Computed values

When Bi$_3$FeO$_{12}$Sr$_2$ (P-31m) is calculated with r²SCAN, the formation enthalpy is -1.53 eV/atom.
When the (110) surface of ZrAs$_2$ (zirconium diarsenide) (I4/mcm) (sites: 2) is calculated with the study of adsorption in the RPA (on RPBE's orbitals and structures), the RPA energy of CO bound to a single surface atom minus that at its lowest-energy other site is -0.42 eV.
We ran PBEsol on Se$_4$V$_3$ (P6$_3$/m) and found that its total magnetic moment per atom is 0.00 μB/atom.
When NiSb$_3$Y$_3$ (P3m1) is calculated with r²SCAN, the theoretical density is 6.22 g/cm3, the energy relative to competing phases is 16 meV/atom, the E$_{coh}$ is 4.73 eV/atom and the DOS(E$_F$) is 0.14 per eV per atom.
When AuLuO$_2$ (P6$_3$/mmc) is calculated with r²SCAN, the total magnetic moment per atom is 0.00 μB/atom.
We ran r²SCAN+rVV10 on AgCrTe$_2$ (R-3m) (remark: the magnetic order is undecided) and found that its maximum local moment m$_{max}$ is 3.31 μB, its magnetization is 0.00 T, its unsigned degree of spin polarisation at E$_F$ is 0.00 % and its energy by which FM order is favored over the best competing order is -3 meV per magnetic atom.
When Pd$_4$Se (P-42$_1$c) is calculated with HSE06, the total magnetic moment per atom is 0.00 μB/atom.
When Tb4O4(O2)Cl2 (C2/m) is calculated with HSE06 (remark: 4f moments left out), the total magnetic moment per atom is 0.00 μB/atom.
When Mg5Bi2Te2 (P-3m1) is calculated with r²SCAN+rVV10, the theoretical density is 4.89 g/cm3, the energy relative to competing phases is 38 meV/atom and the E$_{coh}$ is 2.72 eV/atom.
We ran r²SCAN on the (10-14) surface of B$_2$CaO$_6$Ti (R-3) (on: cation) (remark: with the H2O split) and found that its E$_{ads}$(H$_2$O) on a metal or metalloid ion is -1.18 eV and its cation-site adsorption energy of H$_2$O relative to that of NH$_3$ is 0.02 eV.
When InSi32Sb8 (R-3m) is calculated with r²SCAN, the theoretical density is 3.29 g/cm3, the energy relative to competing phases is 89 meV/atom, the E$_{coh}$ is 4.12 eV/atom and the DOS(E$_F$) is 0.15 per eV per atom.
When Ba$_7$O$_{21}$Ta$_6$ (C2/m) is calculated with r²SCAN, the theoretical density is 7.43 g/cm3, the energy relative to competing phases is 67 meV/atom, the E$_{coh}$ is 6.79 eV/atom and the DOS(E$_F$) is 0.13 per eV per atom.
We ran r²SCANh on CuInZrS3 (Cmcm) and found that its calculated direct band gap is 1.24 eV, its calculated E$_g$ (with SOC) is 1.24 eV and its theoretical density is 4.78 g/cm3.
We ran r²SCAN on SiTiY (P4/nmm) and found that its formation enthalpy is -0.74 eV/atom.
When Al$_6$CoGe$_2$ (P-62m) is calculated with r²SCAN, the volume per atom is 15.8 Å³ per atom.
We ran r²SCAN on NiCu8Sn3 (Cmcm) and found that its theoretical density is 9.22 g/cm3, its energy relative to competing phases is 50 meV/atom, its E$_{coh}$ is 3.79 eV/atom and its DOS(E$_F$) is 0.33 per eV per atom.